Simulation summary

Compound, System, Method, Result
gaseous B(OEt)3⁺, "doublet, cation of: triethoxyborane (TEB)", ωB97X-D3(BJ), shortest B-O distance (center to ligand) 1.330 Å; longest B-O distance (center to ligand) 1.502 Å; smallest O-B-O angle 113 degrees; largest O-B-O angle 130 degrees
gaseous B(OiPr)3⁺, "doublet, rearranged, cation of: triisopropoxyborane", ωB97X-D3(BJ), shortest B-O distance 1.320 Å
gaseous BO(OH)⁺, "doublet, cation of: hydroxooxoboron", ωB97X-D3(BJ), shortest B-O distance (center to ligand) 1.250 Å; longest B-O distance (center to ligand) 1.314 Å; O-B-O angle 175 degrees